Computed values

SCAN predicts that Cd (P6/mmm) has a DOS within ~0.2 eV of EF of 0.381 states/eV per atom.
TPSS gives SnNiFe5Ge (Amm2) a DOS within ~0.2 eV of EF of 0.615 states/eV per atom, a DOS spin polarization near EF of -10.20 % and a highest spin moment of any atom of 2.394 μB.
DFT (PBEsol) gives ZrS (P63/mmc) a DOS within ~0.2 eV of EF of 0.391 states/eV per atom and a mean Fermi velocity ⟨vF⟩ of 3.831 10⁵ m/s.
RPBE predicts that OsIrLi2O6 (R-3) (-3% biaxial strain in the (0001) plane) has a DOS within ~0.2 eV of EF of 0.445 states/eV per atom.
DFT (PBEsol) predicts that ordered Ta0.5Nb0.5MoP2 (Amm2) has a DOS within ~0.2 eV of EF of 0.459 states/eV per atom.
DFT (PBE) gives NiPtSi (F-43m) a DOS within ~0.2 eV of EF of 0.625 states/eV per atom and a mean Fermi velocity ⟨vF⟩ of 6.524 10⁵ m/s.
DFT (PBE) gives Tl3Zn3Nd2 (Pmmm) (-1.6% biaxial strain in the (010) plane) a DOS within ~0.2 eV of EF of 1.247 states/eV per atom, a DOS spin polarization near EF of 43.36 %, a highest spin moment of any atom of 3.168 μB, a strain energy of 2.919 meV per atom and a mean in-plane stress (negative in compression) of -1.208 GPa.
DFT (PBEsol) predicts that Co3Ru (R-3m) (-1% biaxial strain in the (0001) plane) has a DOS within ~0.2 eV of EF of 1.343 states/eV per atom, a mean Fermi velocity ⟨vF⟩ of 3.074 10⁵ m/s, a DOS spin polarization near EF of -33.75 %, a highest spin moment of any atom of 1.606 μB, a strain energy of 4.242 meV per atom and a mean in-plane stress (negative in compression) of -6.096 GPa.